Calculated properties

When Th2Co17 (R-3m) (-3% uniaxial strain along [11-20]) is calculated with CHGNet 0.3.0 (machine-learned potential), the ΔE vs. the undeformed cell is 5.020 meV atom⁻¹ and the σ_uniaxial (tensile > 0) is -4.226 GPa. We ran PBEsol on ScGaIn2O6 (R3, rhombohedral) (+3.6% shear strain between [11-20] and [0001]) and found that its ΔE vs. the undeformed cell is 3.208 meV atom⁻¹ and its tangential stress is 2.427 GPa. When HfNF (F-43m) (-3.6% uniaxial strain along [111]) is calculated with PBE, the ΔE vs. the undeformed cell is 5.982 meV atom⁻¹ and the σ_uniaxial (tensile > 0) is -4.813 GPa. We ran SevenNet-0 (machine-learned potential) on RuCo2NiSi8 (Cm) (+2.25% shear strain between [001] and [010]) (remark: doubtful: it relaxed to a cell whose proportions differ from the given one's by over 8%) and found that its ΔE vs. the undeformed cell is 0.475 meV atom⁻¹ and its tangential stress is 0.481 GPa. We ran PET-MAD-S 1.6 (machine-learned potential) on Rb2Zn3GeAs4 (C222, orthorhombic) (-2% biaxial strain in the (001) plane) and found that its ΔE vs. the undeformed cell is 3.649 meV atom⁻¹ and its ⟨σ_∥⟩ (tension positive) is -1.203 GPa. When Se3Cl2 (P21/c) (+2.4% uniaxial strain along [100], other dimensions held) is calculated with PET-MAD-S 1.6+D3(BJ) (machine-learned potential), the ΔE vs. the undeformed cell is 1.082 meV atom⁻¹ and the σ_uniaxial (tensile > 0) is 0.516 GPa. We ran PBE+D2 on MoSeTe (P63mc, hexagonal) (+1% biaxial strain in the (0001) plane, other dimensions held) and found that its ΔE vs. the undeformed cell is 2.774 meV atom⁻¹ and its ⟨σ_∥⟩ (tension positive) is 1.896 GPa. When Rh5B4 (P63/mmc, hexagonal) (+2.4% biaxial strain in the (10-10) plane) is calculated with PET-MAD-S 1.6 (machine-learned potential), the ΔE vs. the undeformed cell is 11.12 meV atom⁻¹ and the ⟨σ_∥⟩ (tension positive) is 6.847 GPa. We ran r2SCAN on Pb2SnTiO6 (P4mm, tetragonal) (+1% biaxial strain in the (001) plane) and found that its ΔE vs. the undeformed cell is 1.929 meV atom⁻¹ and its ⟨σ_∥⟩ (tension positive) is 2.383 GPa. We ran PBE+D3(BJ) on BiSbTe3 (R3m, rhombohedral) (+1.5% uniaxial strain along [11-20]) and found that its ΔE vs. the undeformed cell is 1.117 meV atom⁻¹ and its σ_uniaxial (tensile > 0) is 0.732 GPa. We ran LDA on a two-dimensional crystal of Sb2S3 (+4.8% uniaxial strain along a shortest lattice vector, other dimensions held) and found that its ΔE vs. the undeformed cell is 14.74 meV atom⁻¹ and its σ_2D (uniaxial, tensile positive) is 3.734 N/m. When spinel Si3N4 (+1% biaxial strain in the (001) plane) is calculated with PBEsol (remark: doubtful), the ΔE vs. the undeformed cell is 2.935 meV atom⁻¹. When In4NP2Sb (P-4m2, tetragonal) (+6.75% shear strain between [001] and [100]) is calculated with PBEsol, the ΔE vs. the undeformed cell is 11.23 meV atom⁻¹ and the tangential stress is 2.127 GPa. We ran GFN1-xTB (tight binding) on Ga2PAs (Cm, monoclinic) (-1.5% uniaxial strain along [100]) and found that its ΔE vs. the undeformed cell is 1.493 meV atom⁻¹ and its σ_uniaxial (tensile > 0) is -1.384 GPa. When NiSi3P4 (I-42m, tetragonal) (-0.75% biaxial strain in the (110) plane) is calculated with SevenNet-l3i5+D3(BJ) (machine-learned potential), the ΔE vs. the undeformed cell is 0.692 meV atom⁻¹ and the ⟨σ_∥⟩ (tension positive) is -0.870 GPa. When Zr2GeSiO8 (I-4, tetragonal) (+1.6% uniaxial strain along [100]) is calculated with PBE, the ΔE vs. the undeformed cell is 2.167 meV atom⁻¹ and the σ_uniaxial (tensile > 0) is 4.386 GPa.